Simulation summary

Formula  Symmetry  System  Method  Remark  Result
α-quartz SiO2  P3221, trigonal  Br-on-O substitution (Br_O), total magnetization (μB): 0 for q = +1, 1 for q = 0  DD-r2SCAN  such values missed their lab check  reorganisation energy λ for q = +1, starting at the q = 0 equilibrium geometry 3.36 eV
m-HfO2  -  Nb–vacancy complex (Nb_Hf–V_O), O site type: 3 × Hf at mean 2.08 Å, spin polarization 1 μB at q = +2 and 0 μB at q = +1  DD-r2SCAN  a lower electronic state was found; such values missed their lab check  reorganisation energy λ for q = +2, starting at the q = +1 equilibrium geometry 1.05 eV; Huang–Rhys factor S for relaxation in charge state +2 from the geometry of charge state +1 39; ħω_eff, charge state q = +2, along the +2/+1 configuration coordinate 22 meV; reorganisation energy λ for q = +1, starting at the q = +2 equilibrium geometry 1.07 eV; Huang–Rhys factor S for relaxation in charge state +1 from the geometry of charge state +2 37; ħω_eff, charge state q = +1, along the +2/+1 configuration coordinate 23 meV
wurtzite GaN  P63mc, hexagonal  Pt-on-Ga substitution (Pt_Ga), total magnetization (μB): 3 for q = 0, 2 for q = -1  HSE  such values missed their lab check  reorganisation energy λ for q = 0, starting at the q = -1 equilibrium geometry 0.65 eV; Huang–Rhys factor S for relaxation in charge state 0 from the geometry of charge state -1 32; ħω_eff, charge state q = 0, along the 0/-1 configuration coordinate 17 meV; reorganisation energy λ for q = -1, starting at the q = 0 equilibrium geometry 0.53 eV; Huang–Rhys factor S for relaxation in charge state -1 from the geometry of charge state 0 24; ħω_eff, charge state q = -1, along the 0/-1 configuration coordinate 17 meV
4H-SiC  P63mc  W on Si's site, on the quasi-cubic site of Si, net spin 0 μB at charge +2 and 1 μB at charge +1  DD-r2SCAN  such values missed their lab check  reorganisation energy λ for q = +2, starting at the q = +1 equilibrium geometry 0.34 eV; Huang–Rhys factor S for relaxation in charge state +2 from the geometry of charge state +1 4.4; ħω_eff, charge state q = +2, along the +2/+1 configuration coordinate 69 meV; reorganisation energy λ for q = +1, starting at the q = +2 equilibrium geometry 0.34 eV; Huang–Rhys factor S for relaxation in charge state +1 from the geometry of charge state +2 4.4; ħω_eff, charge state q = +1, along the +2/+1 configuration coordinate 68 meV
diamond cubic Si  Fd-3m  Au on Si's site next to C on Si's site, net spin 1 μB at charge 0 and 2 μB at charge -1  HSE  the spin is unsure; such values missed their lab check  reorganisation energy λ for q = 0, starting at the q = -1 equilibrium geometry 0.11 eV; Huang–Rhys factor S for relaxation in charge state 0 from the geometry of charge state -1 5.4; ħω_eff, charge state q = 0, along the 0/-1 configuration coordinate 20 meV; reorganisation energy λ for q = -1, starting at the q = 0 equilibrium geometry 0.12 eV; Huang–Rhys factor S for relaxation in charge state -1 from the geometry of charge state 0 5.6; ħω_eff, charge state q = -1, along the 0/-1 configuration coordinate 21 meV
β-Si3N4  P63/m, hexagonal  Ta-on-Si substitution (Ta_Si), total magnetization (μB): 1 for q = 0, 0 for q = -1  HSE  the spin is unsure; a lower electronic state was found; such values missed their lab check  reorganisation energy λ for q = 0, starting at the q = -1 equilibrium geometry 1.25 eV; Huang–Rhys factor S for relaxation in charge state 0 from the geometry of charge state -1 28; ħω_eff, charge state q = 0, along the 0/-1 configuration coordinate 40 meV; reorganisation energy λ for q = -1, starting at the q = 0 equilibrium geometry 0.95 eV; Huang–Rhys factor S for relaxation in charge state -1 from the geometry of charge state 0 22; ħω_eff, charge state q = -1, along the 0/-1 configuration coordinate 37 meV